Computed values

We ran DFT-PBEsol on orthorhombic AlGa2P3 in F222 and found that its mass density is 4.486 g/cm³, its mean NN distance is 2.478 Å, its lattice parameter a is 2.790 Å, its cell length b is 6.765 Å, its lattice constant c is 20.34 Å and its average nearest-neighbor distance at the 6-coordinate P site is 2.593 Å.
We ran DFT-r2SCAN on tetragonal AlNi2CaAs in I-4m2 and found that its mass density is 5.283 g/cm³, its mean NN distance is 2.533 Å, its lattice parameter a is 4.066 Å, its lattice constant c is 9.862 Å and its average nearest-neighbor distance at the 4-coordinate As site is 2.386 Å.
We ran DFT-PBEsol on tetragonal CdCo2Fe in P4/mmm and found that its mass density is 9.345 g/cm³, its mean NN distance is 2.584 Å, its lattice parameter a is 3.823 Å, its lattice constant c is 3.478 Å and its average nearest-neighbor distance at the 14-coordinate Cd site is 2.746 Å.
When MgLa2CoCd in P4/mmm is calculated with DFT-r2SCAN, the mass density is 5.757 g/cm³, the mean NN distance is 2.784 Å, the lattice parameter a is 5.167 Å, the lattice constant c is 5.115 Å and the average nearest-neighbor distance at the 12-coordinate Cd site is 3.642 Å.
When tetragonal RhIrV3 in I4mm is calculated with DFT-r2SCAN, the mass density is 10.94 g/cm³ and the mean NN distance is 2.530 Å.
We ran DFT-r2SCAN on monoclinic Pb2Ge3C in Cm and found that its mass density is 7.423 g/cm³, its mean NN distance is 2.270 Å, its lattice parameter a is 13.44 Å, its cell length b is 4.048 Å, its lattice constant c is 5.848 Å and its cell angle beta (conventional cell) is 115.0 deg.
When trigonal VMoHfS6 in P312 is calculated with r2SCAN+D3(BJ), the mass density is 4.934 g/cm³, the mean NN distance is 2.419 Å, the lattice parameter a is 5.933 Å, the lattice constant c is 5.715 Å and the average nearest-neighbor distance at the 6-coordinate Mo site is 2.435 Å.
We ran r2SCAN+rVV10 on tetragonal WF4 in I4/mmm and found that its mass density is 7.042 g/cm³, its mean NN distance is 1.925 Å, its lattice parameter a is 3.998 Å, its lattice constant c is 7.666 Å and its average nearest-neighbor distance at the 6-coordinate W site is 1.958 Å.
When orthorhombic NiPd2Mn3 in Imma is calculated with DFT-r2SCAN, the mass density is 8.507 g/cm³, the mean NN distance is 2.601 Å, the lattice parameter a is 4.210 Å, the cell length b is 6.406 Å, the lattice constant c is 12.63 Å and the average nearest-neighbor distance at the 12-coordinate Mn site is 2.756 Å.
When orthorhombic NiPtFe2Si4 in Amm2 is calculated with DFT-r2SCAN, the mass density is 8.125 g/cm³, the mean NN distance is 2.366 Å, the lattice parameter a is 3.213 Å, the cell length b is 6.218 Å, the lattice constant c is 9.777 Å and the average nearest-neighbor distance at the 11-coordinate Fe site is 2.594 Å.
When orthorhombic IrW5 in Cmmm is calculated with DFT-PBEsol, the mass density is 19.87 g/cm³, the mean NN distance is 2.699 Å, the lattice parameter a is 4.371 Å, the cell length b is 13.16 Å, the lattice constant c is 3.230 Å and the average nearest-neighbor distance at the 8-coordinate Ir site is 2.734 Å.
We ran DFT-r2SCAN on monoclinic NiPdPtCr in P2/m (remark: not the ground state) and found that its mass density is 12.29 g/cm³, its mean NN distance is 2.652 Å, its lattice parameter a is 4.512 Å, its cell length b is 2.790 Å, its lattice constant c is 4.678 Å and its cell angle beta (conventional cell) is 108.9 deg.
We ran DFT-r2SCAN on monoclinic PbRuLaSi in P21/m and found that its mass density is 8.788 g/cm³, its mean NN distance is 2.641 Å, its lattice parameter a is 4.557 Å, its cell length b is 4.415 Å, its lattice constant c is 9.104 Å and its cell angle beta (conventional cell) is 101.3 deg.
When cubic RhYLiSb in F-43m is calculated with DFT-r2SCAN, the mass density is 7.336 g/cm³, the mean NN distance is 2.867 Å, the lattice parameter a is 6.621 Å and the average nearest-neighbor distance at the 8-coordinate Y site is 2.867 Å.
We ran DFT-PBEsol on orthorhombic Sn2Co4LuLa3 in Amm2 and found that its mass density is 8.740 g/cm³, its mean NN distance is 2.603 Å, its lattice parameter a is 3.972 Å, its cell length b is 10.02 Å, its lattice constant c is 10.17 Å and its d_avg (Co site to first-shell neighbours) is 2.780 Å.
When rhombohedral InYS2 in R-3m is calculated with DFT-r2SCAN, the mass density is 4.318 g/cm³, the mean NN distance is 2.865 Å, the lattice parameter a is 3.984 Å, the lattice constant c is 22.48 Å and the average nearest-neighbor distance at the 6-coordinate Y site is 2.751 Å.
When cubic SnTi3C in Pm-3m is calculated with DFT-r2SCAN, the mass density is 6.020 g/cm³, the mean NN distance is 2.290 Å, the lattice parameter a is 4.230 Å and the average nearest-neighbor distance at the 12-coordinate Sn site is 2.991 Å.
We ran DFT-PBEsol on monoclinic MnCuBaS3 in P21/m and found that its mass density is 4.905 g/cm³, its mean NN distance is 2.435 Å, its lattice parameter a is 7.713 Å, its cell length b is 3.834 Å, its lattice constant c is 8.579 Å and its cell angle beta (conventional cell) is 110.1 deg.
We ran DFT-r2SCAN on trigonal CdZnNaKSbAs in P3m1 and found that its mass density is 4.391 g/cm³, its mean NN distance is 2.864 Å, its lattice parameter a is 4.511 Å, its lattice constant c is 9.367 Å and its average nearest-neighbor distance at the 3-coordinate As site is 2.620 Å.
We ran DFT-r2SCAN on tetragonal Mn4HfSc5 in P4/mmm and found that its mass density is 5.098 g/cm³, its mean NN distance is 2.952 Å, its lattice parameter a is 3.372 Å, its lattice constant c is 17.85 Å and its average nearest-neighbor distance at the 8-coordinate Mn site is 2.932 Å.
We ran DFT-PBEsol on trigonal ZnHgCd4Te6 in P3m1 and found that its mass density is 6.218 g/cm³, its mean NN distance is 2.760 Å, its lattice parameter a is 4.522 Å, its lattice constant c is 22.34 Å and its average nearest-neighbor distance at the 4-coordinate Te site is 2.778 Å.
We ran DFT-HSE06 on rhombohedral SnRb2Se2O8 in R-3m and found that its mass density is 4.449 g/cm³, its mean NN distance is 1.881 Å, its lattice parameter a is 5.811 Å, its lattice constant c is 22.04 Å and its average nearest-neighbor distance at the 6-coordinate Sn site is 2.629 Å.
We ran DFT-PBEsol on PtCo2PdNi4 in Pmmm and found that its mass density is 11.69 g/cm³, its mean NN distance is 2.536 Å, its lattice parameter a is 3.585 Å, its cell length b is 3.611 Å, its lattice constant c is 7.178 Å and its average nearest-neighbor distance at the 12-coordinate Pt site is 2.542 Å.
When trigonal HgTlSbBr6 in P312 is calculated with DFT-PBEsol, the mass density is 5.285 g/cm³, the mean NN distance is 2.858 Å, the lattice parameter a is 7.183 Å, the lattice constant c is 7.075 Å and the average nearest-neighbor distance at the 6-coordinate Hg site is 2.809 Å.